{"compound": "Mg2Zn3S4Se", "space_group": "I-4m2", "system": "(100) surface, 5.8 Å film", "method": "DFT (PBEsol)", "E_vac − E_VBM [eV]": 5.7}
{"compound": "Yb6O6Se2S", "space_group": "P-31m", "method": "LAK", "cell volume per atom [Å^3/atom]": 16}
{"compound": "Al3PtTi2", "space_group": "P63/mmc", "method": "PET-OMat-S (machine-learned potential)", "enthalpy of formation [eV/atom]": -0.7}
{"compound": "Co5Ir2 (11-20)", "space_group": "R-3m", "system": "6.5 Å film", "method": "DFT (PBEsol)", "surface energy per unit area [J/m^2]": 2.8}